Simulation summary

| formula | symmetry | case | functional | remark | result |
|---|---|---|---|---|---|
| Ga2O3 in the amorphous phase | - | Ga atom (bonded to 5 O; to 4 O without the defect; 3.90 Å from the defect) at interstitial H (charge -1; as H on metal; nearest metals Ga at 1.6 Å, Ga at 1.8 Å, Ga at 3.3 Å, Ga at 3.3 Å and Ga at 3.4 Å) | LAK on r2SCAN geometries | such values missed their lab check; a learned potential made the glass; usually not the lowest form at this charge | ⁷¹Ga quadrupolar coupling constant C_Q 22.7 MHz |
| pristine Al(111) | - | C atom (in CO; bonded to O, and to Al of the surface) of the adsorbed product of the step Ni(CO)4 → Ni(CO)3* + CO*, at a coverage of 0.91/nm² | PBEsol ΔSCF on r2SCAN+rVV10 geometries | not checked against measurements; the product may have lower forms | C 1s CLS with the bare substrate's work function added, vs. gaseous Ni(CO)4 (C site bonded to O and Ni) -4.14 eV |
| a-HfO2 surface at a coverage of 6.7 OH/nm² | - | band of the O-H stretch of weakly hydrogen-bonded OH bonded to two Hf (the lower in wavenumber of 2 such; one mode per cell) at the reacting site after the step O-H* + HfCl4 → O-HfCl3* + HCl, lateral cell size 1.2 nm² | DFT-PBEsol | not checked against measurements; one small patch, and a learned potential made the glass; the product may have lower forms | integrated IR absorption intensity per cell, polarised along the surface normal 100 km/mol |
| GaN | - | Cd_Ga-Li_i, charge +1, spin 1/2, about Cs symmetry, nucleus: N with 3 Ga at 1.94 to 1.95 Å and 1 Cd at 2.19 Å, with the most spin | r2SCAN on HSE06 geometries | - | quadrupolar coupling constant C_Q for nitrogen-14 1.42 MHz; Voronoi spin population of the atom 0.276 electrons |
| SiH2Cl2 adsorbed on Si-terminated IrSi(011) (b < a < c) precovered with 7.6 Si nm⁻² | - | simulation cell of 1.57 nm² in the surface plane | rev-vdW-DF2 | this method missed its lab check on clean surfaces; an adsorbed state may be short-lived | change in adsorption energy relative to the clean surface (positive = weaker binding) 0.01 eV |
| RuF5* → RuF4* + F* on Ru(0001) precovered with 11.8 F/nm² | - | simulation cell of 1.02 nm² in the surface plane | rev-vdW-DF2 | the barrier may be too high, as the path starts above the reactants' lowest state | d_TS(Ru-F), breaking bond 2.38 Å; magnitude of the imaginary frequency at the transition state in the rigid-slab approximation 142 1/cm; net atomic Bader charges summed over the adsorbate in the transition state -0.88 e; change in forward activation energy on including zero-point energy -0.05 eV |
| Al3Sc | Pm-3m | boron atoms inserted at random interstitial positions, N_defects/N_sites = 5.8/100 | DFT-PBEsol | - | root-mean-square displacement of atoms from their ideal lattice positions 0.09 Å; largest principal strain against the perfect crystal at equal volume, in any cell, uncertain by up to 2 points 0.4 %; average number of Al neighbors per interstitial atom 4; average number of Sc neighbors per interstitial atom 2 |
| V_O near the GeO2/Ge(111) interface | - | site in the amorphous GeO2 film, 0.6 Å off interface 1, CN = 2 (Ge) | DFT-r2SCAN | one site in one model; one charge is only metastable; not converged with the cell's size; the same calculation in HSE06 missed its lab check | E_t − E_v (+2/+1), Ge -0.52 eV; E_t − E_v (+2/0), Ge -1.00 eV |
| Ir(CH2CHCH2)(CH2CHCH)* fragmentation step giving Ir(CH2CHCH2)* + CH2CHCH* on an Ir(100) slab | - | - | optB88-vdW//rev-vdW-DF2 | this method puts whole depositions too far uphill | ΔE_rxn (species adsorbed separately) -0.12 eV |
| 4H-SiC | - | B_Si-C_i, lowest formation energy configuration for each q | DFT-HSE06 | not checked against measurements | lowest eigenvalue of the elastic dipole tensor in charge state +1, with the Fermi level at the VBM (positive for lattice expansion) -8.0 eV; middle principal elastic dipole moment at charge +1, Fermi level at VBM (sign convention: positive expands the crystal) -4.5 eV; most positive principal value of the elastic dipole tensor for charge state +1, Fermi level pinned at the VBM (positive for an expansive defect) 21.2 eV |
| gaseous InCl2(iPr-amd) | - | name: dichloro(N,N'-diisopropylacetamidinato)indium | binary-encounter-Bethe (BEB) theory on Hartree-Fock orbitals with an ωB97M-V threshold | not checked against measurements | total cross section for ionization by electron impact at 70 eV 32.4 Å²; total cross section for ionization by electron impact at 100 eV 31.9 Å²; total cross section for ionization by electron impact at 200 eV 25.7 Å²; total cross section for ionization by electron impact at 500 eV 15.3 Å²; total cross section for ionization by electron impact at 1000 eV 9.33 Å² |
| GaP | - | migration of the Hf_Ga–V_Ga pair, path: the lowest for long-range travel, charge -2 | DFT-HSE06 | a rival form or path lies close; not checked against measurements | minimum eigenvalue of ΔP_ij = P_ij(saddle) − ⟨P_ij(ground state)⟩, averaged over orientations, P being the elastic dipole tensor (positive for expansion) -2.0 eV; second-largest eigenvalue of the migration dipole tensor P_sad − ⟨P_gs⟩, ground state averaged over its orientations, positive sign for dilation 4.0 eV; largest principal value of the saddle-point elastic dipole tensor relative to the orientationally averaged ground-state dipole tensor (positive for lattice expansion) 7.8 eV |
| hydroxylated α-Al2O3(0001), with 15.3 bridging OH per nm² | - | band of the antisymmetric Mo-F stretch of F bonded to Mo (mixed with the Mo-O stretch of OH bonded to Mo; the higher in wavenumber of 2 such; one mode per cell) at the reacting site after the step O-MoF5* + H2O → O-MoF4(OH)* + HF (earlier: MoF6 binds at O-H and loses F as HF), 1.4 nm² cell | rev-vdW-DF2 | not checked against measurements; the product may have lower forms; less sure, as it couples to atoms that were held | integrated IR absorption intensity per cell, polarised along the surface normal 4.3 km/mol |
| Si0.5Ge0.5(100)-(2×1):H surface with one H bonded to each dimer atom | - | one impact of a neutral 25 eV Ar atom, incidence normal to the surface, impact site 0.1 Å from the uppermost Si atom, passing 0.50 Å from H sitting 1.4 Å above the top and 0.10 Å from Si sitting at the top, target at 0 K, taken at the strongest force on the projectile | r2SCAN+rVV10 on r2SCAN geometries | not checked against measurements; one trajectory, not a mean | PE vs. resting slab + distant projectile 11.28 eV |
| wurtzite AlN | P63mc | O on N's site next to Ti on Al's site, charge -1, spin 3/2, about C1 symmetry, nucleus: Al with 1 O at 1.80 Å and 3 N at 1.86 to 1.88 Å, 3.21 Å from the atom with the most spin | PBEsol on HSE06 geometries | the isotropic part lacks core polarization | isotropic component of the aluminum-27 hyperfine interaction 11.1 MHz; b(²⁷Al) = (A_∥ − A_iso)/2 0.52 MHz |
| amorphous In-Zn oxide (In:Zn = 1:3) | - | Zn atom (bonded to 4 O; 3.71 Å from the defect) at an O vacancy (charge +2; the missing O was bonded to 1 In and 3 Zn; nearest metals Zn at 2.2 Å, Zn at 2.2 Å, In at 2.6 Å, Zn at 2.6 Å and Zn at 3.5 Å) | LAK on r2SCAN geometries | such values missed their lab check; a learned potential made the glass | ⁶⁷Zn C_Q 26.5 MHz |
| Ta2AlC | P63/mmc | vacancy-mediated nickel diffusion, substitutional on the Al site, paired with V_Al | PBEsol on r2SCAN geometries | the same calculation in r2SCAN missed its lab check; a lower path may be missing; diffusion in real samples may be far faster | activation energy of diffusion with equilibrium vacancies, referenced to bulk Al 3.82 eV |
| the aqueous cleavage of the Si-N bond of SiF3-NHCH3 (a cluster model of SiCN) by HF with H3O⁺ | - | 3 further explicit waters, etchant at 1 mol/L, its parts already together, associative path | DLPNO-CCSD(T)/CBS//B3LYP-D4 plus ωB97M-V/SMD solvation | this method missed its lab check; no saddle was found, so a constrained structure stands in for it | free energy of the second transition state (Si–F bond formation and hydrogen transfer) with respect to the isolated reactants at 25 °C -31.3 kJ mol⁻¹ |
| a-InZnO (In:Zn = 1:2) | - | O atom (bonded to 1 In and 3 Zn; 3.85 Å from the defect) at interstitial H (charge -1; as H on metal; nearest metals Zn at 1.6 Å, Zn at 1.9 Å, In at 2.2 Å, Zn at 3.0 Å and In at 3.4 Å) | DFT-r2SCAN | not checked against measurements; a learned potential made the glass; usually not the lowest form at this charge; without the cell's charged background, about 0.2 eV higher per unit of positive charge; with the core hole its sign may differ | initial-state O 1s binding energy relative to the average for oxygen in the defect-free film -0.24 eV; initial-state O 1s core-level binding energy shift relative to the same atom in the defect-free structure 0.03 eV |
| amorphous Ga-Zn oxide (Ga:Zn = 2:1) | - | O atom (bonded to 2 Ga and 1 Zn; 3.35 Å from the defect) at interstitial H (charge -1; as a hydroxyl; nearest metals Ga at 2.5 Å, Zn at 2.5 Å, Ga at 2.5 Å, Ga at 2.7 Å and Ga at 2.8 Å) | DFT-r2SCAN | not checked against measurements; a learned potential made the glass; metals trap two of the electrons; without the cell's charged background, about 0.2 eV higher per unit of positive charge; with the core hole its sign may differ | initial-state O 1s binding energy relative to the average for oxygen in the defect-free film 0.05 eV; initial-state O 1s core-level binding energy shift relative to the same atom in the defect-free structure 0.02 eV |
| Ge | - | C_Ge-N_Ge, lowest formation energy configuration for each q | DFT-r2SCAN | - | relaxation volume ΔV_rel of the -1 charge state, Fermi energy at the valence band edge -35.9 Å3; ΔV_rel (q = -1, E_F = E_C) -43.4 Å3; strain derivative of the defect formation energy, dE_f/dε, for biaxial tension in the (001) plane, q = -1, E_F at the VBM 210 meV/%; strain sensitivity of the defect formation energy under [110] uniaxial tensile stress, signed minimum over orientations (q = -1, Fermi level at VBM) 20 meV/%; max. dE_f/dε over orientations (uniaxial stress ∥ [110], tensile ε > 0, q = -1, E_F = E_VBM) 186 meV/% |
| BeSe | F-43m | in shear on (111) along [11-2], other stresses relaxed | DFT-PBEsol | - | Cauchy shear stress at 21% shear strain 6.35 GPa; Cauchy shear stress at 24.5% shear strain 6.90 GPa; Cauchy shear stress at 28% shear strain 7.36 GPa; Cauchy shear stress at 31.5% shear strain 7.74 GPa; Cauchy shear stress at 35% shear strain 8.06 GPa; Cauchy shear stress at 38.5% shear strain 8.34 GPa |
| pristine Mo(110) | - | surface Mo atom (bonded to H and 10 Mo, and to Si of the adsorbate; level with the adsorbate-free surface's top heavy atom; one of 2 alike) beside reacted SiH2(NEt2)2 (split into C8H21N2Si (on Mo) and H (on Mo)), at a coverage of 0.65/nm² | RPBE ΔSCF on r2SCAN+rVV10 geometries | its lab check passed, but had no case like this; other products may be lower | Mo 3d5/2 core-level binding energy (CLBE, Fermi-level reference, aligned to one measured peak) 227.58 eV; binding energy offset of the molybdenum 3d5/2 photoemission peak from the substrate's own peak -0.31 eV |
| Zn and Hf co-doped wurtzite AlN (8.33% and 8.33% of cation sites, respectively) | - | uniform switching path through layered-hexagonal, (0001) film, ε_biax = +3%, one quasirandom Al40Zn4Hf4N48 cell | DFT-r2SCAN | not checked against measurements | energy barrier for polarization reversal 178.1 meV per formula unit; energy offset of the reversed-polarization state from the starting state, without dopant migration -1.1 meV per formula unit; half of the polarisation reversal 2P_s along the c-axis 110.3 μC/cm2 |
| rupture of the Si–H bond in SiH2(OH)-H on reaction with F⁻ in aqueous medium | - | extra explicit waters: 3, etchant: 1 M, mechanism: associative | PBE0-D3(BJ)/SMD//B3LYP-D4 | this method missed its lab check; no saddle was found, so a constrained structure stands in for it; in ωB97M-V/SMD it lies below a neighboring minimum, so is no barrier from that side | Gibbs energy of the Si–H cleavage transition state (TS2) at 25 °C measured from the reactants at infinite separation 75.6 kJ mol⁻¹ |
| Si | - | Se_Si-H_i, charge 0, spin 1/2, about C3v symmetry, nucleus: Si with 4 Si at 2.35 to 2.36 Å, 5.84 Å from the atom with the most spin, mean of 3 alike | PBEsol on HSE06 geometries | the cell is far too small for this state; the isotropic part lacks core polarization | ²⁹Si Fermi contact term -20.1 MHz; anisotropic part b of the silicon-29 hyperfine interaction (where A∥ = a + 2b) -0.33 MHz |
| Ti2AlC | P63/mmc | Sn_i defect | DFT-r2SCAN | not checked against measurements; it pushes an atom of Al off its site | heat of solution of Sn from bulk tin 0.23 eV |
| gas-phase abstraction by Cl from Ir(N,N'-dimethylacetamidinate)(CO)2, giving Ir(CH3NC(CH2)NCH3)(CO)2 + HCl | - | Me-amd: N,N'-dimethylacetamidinate | r2SCAN-D4//ωB97X-D3(BJ) | the same calculation in ωB97M-V missed its lab check on transition metals' reaction enthalpies | ΔH_rxn at 298 K -53.3 kJ mol⁻¹ |
| MgZn3Se4 | P-43m | Au_Mg defect, ordered alloy, under the most favorable growth conditions for the defect, Δμ_Au = 0 eV and Δμ_Mg = -2.68 eV relative to the elemental phases | r2SCAN with HSE06 band edges | not checked against measurements | E_form at the VBM (q = +2) 0.77 eV; E_form at the VBM (q = +1) 0.71 eV; E_form at the VBM (q = -1) 2.28 eV; formation energy (E_F = E_g/2) 0.96 eV |
| intermediate in the aqueous cleavage of the Si-Cl bond of Si(SiH3)3-Cl (a cluster model of silicon after a halogen's etch) by HF2⁻ | - | 1 further explicit water, etchant at 1 mol/L, associative path; at this point: adduct | B3LYP-D4/C-PCM | - | Si–Cl distance to the leaving group 2.718 Å; new Si–F bond length 1.732 Å; angle of the new bond relative to the bond to the leaving group 180 ° |
| amorphous oxide with a metal composition of In:Ga:Zn = 1:4:1 | - | In atom (bonded to 6 O; 3.39 Å from the defect) at interstitial H (charge +1; as a hydroxyl; nearest metals Ga at 2.3 Å, Zn at 2.3 Å, Ga at 2.4 Å, Ga at 2.5 Å and In at 2.8 Å) | HSE06 on r2SCAN geometries | such values missed their lab check, which had only other elements; a learned potential made the glass | quadrupole coupling constant C_Q of ¹¹⁵In 135 MHz |
| amorphous InGaZnO4 with 6.9 OH per nm² | - | band of the O-H stretch of hydrogen-bonded OH bonded to two Zn (one mode per cell) at the reacting site before the step O-AlCl2* + H2O → O-AlCl(OH)* + HCl (earlier: AlCl3 monomer binds at O-H and loses Cl as HCl), 1.2 nm² cell | r2SCAN+rVV10 | not checked against measurements; one small patch, and a learned potential made the glass | integrated IR absorption intensity per cell, polarised along the surface normal 22 km/mol |